Formula	Case	Functional	Remark	Quadrupole coupling C_Q of ¹⁷O [MHz]	Field-gradient asymmetry η
amorphous InGaZnO$_{4}$	O atom (neighbours Ga at 1.76 Å (which has 4 O), In at 1.99 Å (4 O); 3.55 Å from the defect) at an O vacancy holding one H (charge -1; as H on metal; the missing O was bonded to 2 In and 1 Zn; nearest metals In at 1.9 Å, Zn at 2.2 Å, In at 2.2 Å, Ga at 3.3 Å and Ga at 3.6 Å)	DFT (r2SCAN)	such values missed their lab check; a learned potential made the glass; it may ionize in a larger cell; metals trap two of the electrons, and in HSE06 such forms are almost never as stable as charge +1; includes a lasting rearrangement of the glass	5.48	0.69